DFT results

With r2SCAN+U+rVV10, we obtain for NaCrPO₄ [C2/c] an enthalpy of formation of -2.38 eV/atom.